First-principles data

- tetragonal SnTl2ZnP4 (space group I-42m, #121): r²SCAN lowest zone-centre optic mode frequency (negative when imaginary) 52.45 1/cm
- orthorhombic PtK2S2 (space group Immm, #71), +3% (010) biaxial strain: r²SCAN lowest zone-centre optic mode frequency (negative when imaginary) 84.87 1/cm, mean electronic dielectric constant ε∞ 5.043, directionally averaged long-wavelength refractive index 2.246
- tetragonal Cu2InPSe4 (space group I-42m, #121): vdW-DF-cx lowest zone-centre optic mode frequency (negative when imaginary) 17.26 1/cm
- monoclinic SnPtSeS2 (space group C2/m, #12): r²SCAN+rVV10 lowest zone-centre optic mode frequency (negative when imaginary) 29.44 1/cm
- rhombohedral H3SBr (space group R3m, #160), under uniaxial strain of -1.5% in the [1-100] direction: optB88-vdW lowest zone-centre optic mode frequency (negative when imaginary) 123.5 1/cm
- CsAgAsCl6 (space group C2), +1% uniaxial strain along [001], other dimensions held: PET-OMAD-S (machine-learned potential) lowest zone-centre optic mode frequency (negative when imaginary) 29.23 1/cm
- Hg2STe (space group I-42d), on the lattice of Cd2STe: PET-OMAD-S (machine-learned potential) lowest zone-centre optic mode frequency (negative when imaginary) 13.71 1/cm
- tetragonal Rh2RuScB (space group P4/mmm, #123): PBEsol lowest zone-centre optic mode frequency (negative when imaginary) 127.8 1/cm, phonon-induced electrical resistivity parallel to the basal plane at 300 K 19.49 uOhm cm, phonon-limited resistivity along the c axis at 300 K 12.76 uOhm cm, electron-phonon coupling strength λ 0.263, electron mean free path at 300 K 9.827 nm
- orthorhombic Ag4PdRh (space group Pmmm, #47): HSE06 lowest zone-centre optic mode frequency (negative when imaginary) 51.30 1/cm
- tetragonal MoSrO4: PBEsol lowest zone-centre optic mode frequency (negative when imaginary) 90.44 1/cm, mean electronic dielectric constant ε∞ 3.747, directionally averaged long-wavelength refractive index 1.936, birefringence Δn (ne − no) 0.008; vs lab value: refractive index = 1.91 (at 589 nm)
- zircon (ZrSiO4), +1% (110) biaxial strain: r²SCAN lowest zone-centre optic mode frequency (negative when imaginary) 144.2 1/cm, orientation-averaged phonon thermal conductivity at 300 K 20.08 W/(m·K), κph(300 K) perpendicular to the c axis 19.32 W/(m·K), phonon thermal conductivity along the c-axis at 300 K 21.61 W/(m·K), isotropic average of the lattice thermal conductivity tensor at 300 K in the absence of isotopic disorder 20.46 W/(m·K); vs lab value: unstrained ZrSiO4 (zircon, I41/amd): thermal conductivity = 6.1 W/(m K) (ceramic), thermal conductivity = 0.0401 W/(cm K) (single crystal, in the basal plane, 318.7 K, natural crystal with some impurity), thermal conductivity = 4.8 W/(m K) (along c, 298 K)
- hexagonal AlAuNb (space group P63/mmc, #194): HSE12 lowest zone-centre optic mode frequency (negative when imaginary) 67.19 1/cm